Computed values

Fe4PtNi3 (space group R3m), (11-20) face, film thickness 3.8 Å by DFT (PBEsol) => density of electronic states g(E) within roughly 0.2 eV on either side of the Fermi level 1.223 states/eV per atom
PdCu8, (100) thin film, slab thickness ca. 12 Å, Miller indices {110} in the underlying cubic lattice, Au substitution at the outermost Cu positions by HSE06 hybrid DFT => density of electronic states g(E) within roughly 0.2 eV on either side of the Fermi level 0.186 states/eV per atom
Mn3Ru2CoAs3 (space group Amm2), (010) face, film thickness 22.0 Å by DFT (PBEsol) => density of electronic states g(E) within roughly 0.2 eV on either side of the Fermi level 0.673 states/eV per atom, degree of spin polarisation around EF -29.58 %, maximum local spin moment 3.590 Bohr magnetons
Fe2Zr3Si4 (space group C2/m), (010) surface, 3.9 Å film by DFT (PBEsol) => density of electronic states g(E) within roughly 0.2 eV on either side of the Fermi level 0.799 states/eV per atom
SrPtPdO6 (space group P312), (11-20) face, film thickness 7.8 Å by DFT (PBEsol) => density of electronic states g(E) within roughly 0.2 eV on either side of the Fermi level 0.925 states/eV per atom
Rh4PtGa5 (space group P4/mmm), (101) surface, 8.6 Å film by r2SCAN+SOC => density of electronic states g(E) within roughly 0.2 eV on either side of the Fermi level 0.391 states/eV per atom
Pt2PdGe4 (space group R-3m), (10-11) face, film thickness 10.2 Å by r2SCAN meta-GGA => density of electronic states g(E) within roughly 0.2 eV on either side of the Fermi level 0.417 states/eV per atom
NbPtGe (space group Pnma), (001) surface, 15.0 Å film by optB88-vdW => density of electronic states g(E) within roughly 0.2 eV on either side of the Fermi level 0.636 states/eV per atom
NbCuSe2 (space group P63mc), (11-20) face, film thickness 3.5 Å by BEEF-vdW => density of electronic states g(E) within roughly 0.2 eV on either side of the Fermi level 1.051 states/eV per atom
Mn2Co3Al (space group Cmmm), (010) face, film thickness 11.9 Å by HSE06 hybrid DFT => density of electronic states g(E) within roughly 0.2 eV on either side of the Fermi level 0.403 states/eV per atom, degree of spin polarisation around EF -23.51 %, maximum local spin moment 3.911 Bohr magnetons
γ-SrRh2As2, (101) face, film thickness 15.2 Å by HSE06 hybrid DFT => density of electronic states g(E) within roughly 0.2 eV on either side of the Fermi level 0.246 states/eV per atom
Ba5Ca (space group P-62m), (10-10) surface, 6.4 Å film by r2SCAN meta-GGA (remark: doubtful: the cells may differ in a second way, such as a distortion that only some of them made, so their differences needn't come from the stated change) => density of electronic states g(E) within roughly 0.2 eV on either side of the Fermi level 1.829 states/eV per atom
YNi2Ge (space group P63/mmc), (10-10) face, film thickness 10.5 Å by r2SCAN meta-GGA => density of electronic states g(E) within roughly 0.2 eV on either side of the Fermi level 0.653 states/eV per atom
CaIrPtSi2 (space group P4/nmm), (100) face, film thickness 6.1 Å by MVS => density of electronic states g(E) within roughly 0.2 eV on either side of the Fermi level 0.460 states/eV per atom
TiPtNiZn (space group I-4m2), (100) face, film thickness 5.7 Å by rMS-RPBEl => density of electronic states g(E) within roughly 0.2 eV on either side of the Fermi level 0.857 states/eV per atom
Ti5Fe4Ga (space group P4/mmm) by DFT (PBEsol) => density of electronic states g(E) within roughly 0.2 eV on either side of the Fermi level 0.611 states/eV per atom, isotropic shear modulus μ (Hill approximation) 80.96 GPa, Young's modulus (Voigt–Reuss–Hill average) 211.8 GPa, C11 341.1 GPa, C12 88.97 GPa, C13 144.1 GPa
TaWN (space group P4/nmm), (100) face, film thickness 4.6 Å by HSE12s => density of electronic states g(E) within roughly 0.2 eV on either side of the Fermi level 0.502 states/eV per atom
LaIrSn3, (100) film, about 10 Å thick (on the ordered crystal's own axes) by BLYP => density of electronic states g(E) within roughly 0.2 eV on either side of the Fermi level 0.470 states/eV per atom
CoNi2Cu5 (space group R3m), (11-20) face, film thickness 6.2 Å by DFT (PBEsol) => density of electronic states g(E) within roughly 0.2 eV on either side of the Fermi level 0.822 states/eV per atom, degree of spin polarisation around EF -50.09 %, maximum local spin moment 1.891 Bohr magnetons
Co4Pt5Cu (space group P4/mmm), (101) surface, 10.6 Å film by HSE06 hybrid DFT => density of electronic states g(E) within roughly 0.2 eV on either side of the Fermi level 0.306 states/eV per atom, degree of spin polarisation around EF -11.07 %, maximum local spin moment 2.511 Bohr magnetons
Ni2CuAl2 (space group R3m) by r2SCAN meta-GGA => density of electronic states g(E) within roughly 0.2 eV on either side of the Fermi level 0.448 states/eV per atom
HfPt7 (space group I4/mmm), (100) face, film thickness 9.9 Å by vdW-DF3-opt2 => density of electronic states g(E) within roughly 0.2 eV on either side of the Fermi level 0.895 states/eV per atom
Y2ZrP3 (space group I4/mmm), (100) face, film thickness 3.9 Å by DFT-LDA => density of electronic states g(E) within roughly 0.2 eV on either side of the Fermi level 0.320 states/eV per atom
NbNiAs (space group Pnma), (001) face, film thickness 7.2 Å by BLYP => density of electronic states g(E) within roughly 0.2 eV on either side of the Fermi level 0.604 states/eV per atom
NbSi2C3 (space group Imm2), (010) face, film thickness 9.7 Å by v2-sregTM => density of electronic states g(E) within roughly 0.2 eV on either side of the Fermi level 0.261 states/eV per atom
TaB2 (space group I41/amd), (100) surface, 9.5 Å film by HSE06 hybrid DFT => density of electronic states g(E) within roughly 0.2 eV on either side of the Fermi level 0.180 states/eV per atom
Hf2Ni2Ga (space group P4/mbm), (101) face, film thickness 11.8 Å by HSE06 hybrid DFT => density of electronic states g(E) within roughly 0.2 eV on either side of the Fermi level 0.487 states/eV per atom
WMoCrC3 (space group P3m1), (11-20) face, film thickness 4.3 Å by HSEsol => density of electronic states g(E) within roughly 0.2 eV on either side of the Fermi level 0.382 states/eV per atom
Ti5In6 (space group Immm), (001) surface, 6.6 Å film by DFT (PBEsol) => density of electronic states g(E) within roughly 0.2 eV on either side of the Fermi level 1.385 states/eV per atom
IrCo (space group P-6m2), (11-20) surface, 7.9 Å film by DFT-LDA => density of electronic states g(E) within roughly 0.2 eV on either side of the Fermi level 1.872 states/eV per atom, degree of spin polarisation around EF -26.69 %, maximum local spin moment 1.661 Bohr magnetons
La4SnSe3 (space group I4/mmm), (100) surface, 6.1 Å film by r2SCAN meta-GGA => density of electronic states g(E) within roughly 0.2 eV on either side of the Fermi level 0.546 states/eV per atom
La2NiSn4 (space group Amm2), (010) surface, 6.8 Å film by r2SCAN meta-GGA => density of electronic states g(E) within roughly 0.2 eV on either side of the Fermi level 0.771 states/eV per atom